Simulation summary

When Rh self-diffusion along the coincidence interface of Rh(111) with O-terminated α-quartz SiO2(0001) (13:4 coincidence cell, rotation angle 13.9°, SiO$_{2}$ strained by -1.5% and -1.5%) is calculated with RPBE (remark: the same calculation in r2SCAN missed its lab check; an idealized interface; metastable, as the host can rebuild around the defect), the formation energy E$_{f}$ of the Rh self-interstitial defect is 1.10 eV.